formula & symmetry & functional & calculated band gap [eV] \\
\hline
Tl2InN3O6 & C2 & hybrid DFT (HSE06) & 2.47 \\
monoclinic Cu2CdGeSSe3 & Cm & hybrid DFT (HSE06) & 1.12 \\